We ran r²SCAN+rVV10 on Cs2Co2O5 in R-3m, #166 and found that its density is 3.74 g/cm^3, its E_compound − E_competing phases is 118 meV atom⁻¹ and its E_coh is 4.21 eV/atom.
When BiInO3 in R-3 is calculated with r²SCAN, the density is 8.62 g/cm^3, the E_compound − E_competing phases is 81 meV atom⁻¹ and the E_coh is 4.13 eV/atom.